DFT (LDA) gives RbLi2BiBr3Cl3 (P1) (-0.5% biaxial strain in the (100) plane) a volume of 29 Å³/atom. vdW-DF-C09 gives lithium thallium aluminum selenide (Li$_2$TlAlSe$_4$) (I$\bar{4}$) (-2% isotropic strain within the (001) plane) a volume of 25 Å³/atom. rev-vdW-DF2 predicts that HfS2 (R-3m) (-0.5% uniaxial strain along [0001]) has a volume of 23 Å³/atom. DFT-HSE06 predicts that ordered Ta$_5$Mo$_{0.5}$W$_{0.5}$ (C2/m) (+1.5% isotropic strain within the (001) plane) has a volume of 18 Å³/atom. r2SCAN+SOC gives In3BAsSb3 (R3m) a volume of 29 Å³/atom. DFT-r2SCAN gives NaMg$_2$InSe$_2$S$_2$ (Fmm2) a volume of 26 Å³/atom. DFT-HSE06 predicts that YCoAl5 (P4/mmm) has a volume of 17 Å³/atom. DFT-PBEsol predicts that BaSr$_3$Co$_2$Pd$_2$N$_2$ (Fmmm) has a volume of 20 Å³/atom. DFT-r2SCAN gives iron tantalum fluoride (FeTaF$_6$) (Fm$\bar{3}$m) (+2% axial strain in the [001] direction) a volume of 16 Å³/atom. DFT-PBEsol gives AgAuSn intermetallic (R$\bar{3}$m) a volume of 21 Å³/atom. SevenNet-0 (machine-learned potential) gives lead mercury sulfide (PbHgS$_2$) (P3m1) a volume of 31 Å³/atom. WC predicts that NaRhSSe (R3m) has a volume of 19 Å³/atom. OFR2 gives ScTaAg8 (P4/m) a volume of 17 Å³/atom. DFT-r2SCAN predicts that cadmium copper indium selenide (Cd$_2$CuInSe$_4$) (Cm) has a volume of 27 Å³/atom. DFT-HSE06 predicts that In$_2$Al$_4$P$_3$As$_3$ (P3m1) has a volume of 23 Å³/atom. SCAN predicts that magnesium nickel phosphide (MgNiP) (P$\bar{6}$m2) has a volume of 15 Å³/atom. DFT-HSE06 predicts that Heusler NbCo$_2$Al (Fm$\bar{3}$m) has a volume of 13 Å³/atom. rVV10 predicts that CuC$_2$N$_2$O$_2$ (P$\bar{1}$) (remark: not the ground state) has a volume of 13 Å³/atom. SevenNet-0 (machine-learned potential) predicts that TaCo2Al (Fm-3m) (-1.5% biaxial strain in the (001) plane) has a volume of 13 Å³/atom. DFT-PBEsol predicts that TaAu$_5$ intermetallic (C2/m) (at 9 GPa) has a volume of 16 Å³/atom. DFT-PBEsol predicts that cadmium mercury zinc telluride (Cd$_2$HgZnTe$_4$) (Pm) has a volume of 33 Å³/atom. MACE-MPA-0 (machine-learned potential) predicts that ordered Cs$_{0.5}$Na$_{0.5}$H (R3m) has a volume of 22 Å³/atom. AM05 predicts that InGaBi2 (P3m1) has a volume of 35 Å³/atom. DFT (LDA) gives LaHg$_3$Al intermetallic (I4mm) a volume of 23 Å³/atom.